In experiments on AlSeBr (monoclinic, P21/m), the density is 2.98 g/cm³. At the r²SCAN+D4 level, AlSeBr (space group Pmn2_1) shows a crystal density of 3.68 g cm⁻³ and an E_hull (compound itself excluded from the hull) of -29 meV/atom.

According to r²SCAN+rVV10, NbO2Br2 (space group P-1) has a crystal density of 4.67 g cm⁻³, an E_hull (compound itself excluded from the hull) of 23 meV/atom and an atomization energy per atom of 4.96 eV atom⁻¹.

At the DFT-r2SCAN level, RhIrAl2 (space group Fm-3m) shows a crystal density of 10.88 g cm⁻³, an atomization energy per atom of 6.04 eV atom⁻¹ and a Fermi-level density of states of 0.293 per eV per atom.

According to DFT-r2SCAN, LiAsP2O7 (space group P1) (spin polarization neglected) has a crystal density of 3.23 g cm⁻³ and an atomization energy per atom of 4.89 eV atom⁻¹.

In the lab, Na2S2 (α, Na2O2 type, P-62m) shows a density of 2.01 g/cm³. According to DFT-r2SCAN, Na2S2 (sodium disulphide) (space group Cmce) has a crystal density of 2.03 g cm⁻³ and an atomization energy per atom of 2.97 eV atom⁻¹.

As measured, TlAlF4 (P4/mmm) has a density of 6.09 g/cm³ (tetragonal). According to DFT-r2SCAN, TlAlF4 (thallium tetrafluoroaluminate) (space group P4/mmm) has a crystal density of 6.06 g cm⁻³ and an E_hull (compound itself excluded from the hull) of 7 meV/atom.

At the vdW-DF3-opt2 level, K2CdI2F2 (space group I4/mmm) shows a crystal density of 4.35 g cm⁻³ and an E_hull (compound itself excluded from the hull) of 0 meV/atom.

According to r²SCAN+rVV10, SrAl2S4 (strontium thioaluminate) (space group I422) has a crystal density of 2.76 g cm⁻³, an E_hull (compound itself excluded from the hull) of 28 meV/atom and an atomization energy per atom of 4.78 eV atom⁻¹.